Computed values

With DFT (PBE), we obtain for a (001)-oriented surface of RbBiO2 (C2/c, No. 15) (7.6 Å thick) an E_surf of 0.26 J/m^2.
With DFT (PBE), we obtain for Ag4Pb2HfSnSe8 (C2) a mean Sn–neighbor distance (4 nearest neighbors) of 2.603 Å and a mean Hf–neighbor distance (4 nearest neighbors) of 2.535 Å.